Hf5In2 (space group No. 12), (100)-oriented surface, 12.6 Å film by DFT-r2SCAN -> specific surface energy 1.94 J m-2
TiIn2 (space group Cmmm) by DFT (LDA) -> density of states N(E) averaged over approximately EF ± 0.2 eV 0.535 states/eV per atom
LaMgPt (space group No. 129) by DFT-HSE06 -> density of states N(E) averaged over approximately EF ± 0.4 eV 0.523 states/eV per atom
Sr2NiH5 (space group I4mm), (100) surface, 10.3 Å film by DFT-r2SCAN -> work function φ 2.20 eV